Calculated properties

MoRh2Al5 [Cm]; PET-OMAD-S (machine-learned potential); volume 14.4 Å³/atom
Zr3NbAl2C2 [P-3m1]; AM05; density of states within about 0.4 eV of the Fermi level 0.423 states/eV per atom
Sn4Si9C [Cm], uniaxially strained by -0.8% along [001]; DFT-HSE06; energy relative to the unstrained cell 0.732 meV/atom; uniaxial stress, positive in tension -1.325 GPa
B7N4P3 [I-4m2]; PET-MAD-S 1.6 (machine-learned potential); volume 8.1 Å³/atom